Simulation summary

According to transition-state theory on optB88-vdW//r²SCAN+rVV10 (no better than guessing on published processes), the initial uptake of tricarbonyl(2,3-dimethylbutadiene)ruthenium with no inhibitor on bare WC(0001), ending in W versus methylated amorphous SiO2 (a model of SiOCH), with 2.8 Si-CH3 and 1.4 OH per nm² (gas-phase precursor at a pressure of 10 Pa) (remark: r2SCAN+rVV10 missed its lab check on sticking probabilities; first steps on ideal surfaces, not a film's selectivity; one patch of a glass that a learned potential made; the slab may have a lower form; this approach missed its lab check on selectivity; uptake on SiOCH may be too low; uptake on WC(0001) may be too high) has a log10 of the uptake rate on WC(0001) over that on SiOCH at 150 °C of 10.5.